{"compound": "tetragonal BaTiO3", "space_group": "P4mm", "system": "+1% uniaxial strain along [100]", "method": "r2SCAN", "remark": "doubtful", "minimum first-shell distance around O [angstrom]": 1.824}